Computed values

LDA predicts that perovskite BaTiO3 with 4 Na for Ba and 4 Ta for Ti in 8 formula units (one quasi-random cell, stress-free, space group Cc, pseudocubic axes a ≤ b ≤ c) (remark: not checked against measurements; the cell is polar, so this may be a frozen ferroelectric's response; includes local shifts around the defects) has a P_ion (formal charges) of 14.0 μC/cm². r2SCAN+rVV10 gives perovskite CaTiO3:In,F (1 In_Ti + 1 F_O per 8 f.u.) (stress-free P1 cell, most stable ordering found, pseudocubic frame with a ≤ b ≤ c) (remark: not checked against measurements; functionals disagree on how polar it is; the cell is polar, so this may be a frozen ferroelectric's response; includes local shifts around the defects) a P_ion (formal charges) of 6.7 μC/cm². r2SCAN+rVV10 predicts that KNbO3 with the perovskite structure (coherent (110) layer, biaxial misfit strain u_m = +2%, Cm phase, pseudo-cubic axes ordered a ≤ b) (remark: not checked against measurements; functionals give different space groups; the cell is polar, so this may be a frozen ferroelectric's response; one mode may be slightly unstable) has a P_ion (formal charges) of 30.1 μC/cm². PBEsol predicts that perovskite BaTiO3 with 1 In and 1 Ta both substituting for Ti per 8 formula units (lowest-energy configuration found, zero stress, space group Cm, pseudocubic axes with a ≤ b ≤ c) (remark: not checked against measurements; the cell is polar, so this may be a frozen ferroelectric's response; includes local shifts around the defects) has a P_ion (formal charges) of 19.9 μC/cm².